First-principles data

Co (P6$_{3}$/mmc), freestanding [10$\bar{1}$0]-oriented nanowire, 0.43 nm in diameter,, periodic cell containing 6 atoms
functional: RPBE on rescaled PBEsol geometries
remark: a lower magnetic state may have been missed
largest atomic magnetic moment: 2.00 μB
lowest atomic magnetic moment (negative if opposed to the largest): 1.84 μB
net sum of the atomic magnetic moments (per 6-atom cell): 11.68 μB

Ta (Im-3m), free-standing 0.57 nm diameter [111] nanowire, 4 atoms per repeat
functional: PBEsol on rescaled r2SCAN geometries
remark: partly reconstructed from the ideal cut
largest atomic magnetic moment: 0.19 μB
lowest atomic magnetic moment (negative if opposed to the largest): 0.05 μB
net sum of the atomic magnetic moments (per 4-atom cell): 0.48 μB

Rh (Fm$\bar{3}$m), suspended (111)-oriented film, 3.08 nm in thickness,, 14 monolayers
functional: r²SCAN
remark: magnetic here, unlike the bulk, perhaps spuriously; functionals differ widely on its moments
largest atomic magnetic moment: 0.28 μB
lowest atomic magnetic moment (negative if opposed to the largest): -0.07 μB
net sum of the atomic magnetic moments (per 14-atom cell): 0.64 μB

RuSi (Pm$\bar{3}$m), freestanding [110]-oriented nanowire, 0.55 nm in diameter,, wire stoichiometry Ru$_{4}$Si$_{4}$, 8 atoms in the 1D unit cell
functional: PBEsol on rescaled r2SCAN geometries
largest atomic magnetic moment: 0.52 μB
lowest atomic magnetic moment (negative if opposed to the largest): -0.01 μB
net sum of the atomic magnetic moments (per 8-atom cell): 1.34 μB

Nb (Im-3m), free-standing 0.99 nm diameter [111] nanowire, 12 atoms per repeat
functional: RPBE on rescaled r2SCAN geometries
remark: the relaxation wasn't fully converged; functionals differ widely on its moments
largest atomic magnetic moment: 0.00 μB

TiAl (P4/mmm), freestanding [001]-oriented nanowire, 0.45 nm in diameter,, indices of the four-atom cell, 4 atoms per repeat, as Al2Ti2
functional: r²SCAN
remark: magnetic here, unlike the bulk, perhaps spuriously
largest atomic magnetic moment: 1.12 μB
lowest atomic magnetic moment (negative if opposed to the largest): -0.04 μB
net sum of the atomic magnetic moments (per 4-atom cell): 2.16 μB

RuAl (Pm-3m), free-standing 2.95 nm thick (110) film, 14 atomic layers, with 7.9 O atoms/nm² adsorbed in an ordered layer on the top face
functional: r²SCAN
remark: magnetic here, unlike the bulk, perhaps spuriously; functionals differ widely on its moments
largest atomic magnetic moment: 0.55 μB
lowest atomic magnetic moment (negative if opposed to the largest): -0.07 μB
net sum of the atomic magnetic moments (per 29-atom cell): 1.26 μB

TaN (P$\bar{6}$m2), freestanding [0001]-oriented nanowire, 1.07 nm in diameter,, wire stoichiometry Ta$_{12}$N$_{12}$, 24 atoms in the 1D unit cell
functional: r²SCAN
remark: magnetic here, unlike the bulk, perhaps spuriously; functionals differ widely on its moments
largest atomic magnetic moment: 0.44 μB
lowest atomic magnetic moment (negative if opposed to the largest): -0.44 μB
net sum of the atomic magnetic moments (per 24-atom cell): 0.00 μB

TaP (I4$_{1}$md), freestanding [110]-oriented nanowire, 0.41 nm in diameter,, wire stoichiometry Ta$_{2}$P$_{2}$, 4 atoms in the 1D unit cell
functional: r²SCAN
remark: magnetic here, unlike the bulk, perhaps spuriously
largest atomic magnetic moment: 0.70 μB
lowest atomic magnetic moment (negative if opposed to the largest): -0.70 μB
net sum of the atomic magnetic moments (per 4-atom cell): 0.00 μB

Ru (P6$_{3}$/mmc), suspended (11$\bar{2}$0)-oriented film, 1.22 nm in thickness,, 9 monolayers
functional: r²SCAN
remark: magnetic here, unlike the bulk, perhaps spuriously; functionals differ widely on its moments
largest atomic magnetic moment: 0.98 μB
lowest atomic magnetic moment (negative if opposed to the largest): -0.02 μB
net sum of the atomic magnetic moments (per 18-atom cell): 3.84 μB

CoSi (P2$_{1}$3), suspended (100)-oriented film, 0.66 nm in thickness,, 12-atomic-layer slab, both surfaces Co/Si-terminated and cut 0.87 Å above the next Co/Si layer, ordered H adlayer on the top surface at 5.2 atoms/nm²
functional: RPBE on rescaled r2SCAN geometries
largest atomic magnetic moment: 0.82 μB
lowest atomic magnetic moment (negative if opposed to the largest): -0.01 μB
net sum of the atomic magnetic moments (per 13-atom cell): 2.17 μB

Mo (Im$\bar{3}$m), freestanding [110]-oriented nanowire, 1.04 nm in diameter,, periodic cell containing 24 atoms
functional: r²SCAN
remark: magnetic here, unlike the bulk, perhaps spuriously
largest atomic magnetic moment: 0.17 μB
lowest atomic magnetic moment (negative if opposed to the largest): -0.04 μB
net sum of the atomic magnetic moments (per 24-atom cell): 0.64 μB

IrSi (Pnma), freestanding [001]-oriented nanowire, 0.59 nm in diameter,, wire stoichiometry Ir$_{6}$Si$_{6}$, 12 atoms in the 1D unit cell
functional: r²SCAN
remark: partly reconstructed from the ideal cut; magnetic here, unlike the bulk, perhaps spuriously; its moments gain little, and may vanish with more k-points
largest atomic magnetic moment: 0.36 μB
lowest atomic magnetic moment (negative if opposed to the largest): -0.03 μB
net sum of the atomic magnetic moments (per 12-atom cell): 0.74 μB

CoSi$_{2}$ (Fm$\bar{3}$m), freestanding [110]-oriented nanowire, 1.32 nm in diameter,, wire stoichiometry Co$_{14}$Si$_{27}$, 41 atoms in the 1D unit cell
functional: PBEsol on rescaled r2SCAN geometries
remark: functionals differ widely on its moments; its moments gain little, and may vanish with more k-points
largest atomic magnetic moment: 0.00 μB

MoSi2 (I4/mmm), free-standing 0.44 nm diameter [001] nanowire, 9 atoms per repeat, as Mo3Si6
functional: PBEsol on rescaled r2SCAN geometries
remark: partly reconstructed from the ideal cut
largest atomic magnetic moment: 0.32 μB
lowest atomic magnetic moment (negative if opposed to the largest): -0.01 μB
net sum of the atomic magnetic moments (per 9-atom cell): 0.60 μB

Os (P6$_{3}$/mmc), freestanding [0001]-oriented nanowire, 0.73 nm in diameter,, periodic cell containing 13 atoms
functional: RPBE on rescaled r2SCAN geometries
remark: functionals differ widely on its moments
largest atomic magnetic moment: 0.06 μB
lowest atomic magnetic moment (negative if opposed to the largest): -0.01 μB
net sum of the atomic magnetic moments (per 13-atom cell): 0.23 μB

WC (P$\bar{6}$m2), suspended (10$\bar{1}$0)-oriented film, 0.76 nm in thickness,, thickness: 6 atomic layers, surfaces: nonequivalent, top termination: C
functional: r²SCAN
remark: a lower magnetic state may have been missed; magnetic here, unlike the bulk, perhaps spuriously; functionals differ widely on its moments
largest atomic magnetic moment: 0.21 μB
lowest atomic magnetic moment (negative if opposed to the largest): -0.04 μB
net sum of the atomic magnetic moments (per 6-atom cell): 0.31 μB